At the r²SCAN level, Mn_i in amorphous Al₂O₃ (q = +2, ensemble mean over amorphous models, lowest-energy site in each) (remark: this method missed its lab check; a learned potential made the glass) shows a NN distance around Mn of 2.04 Å.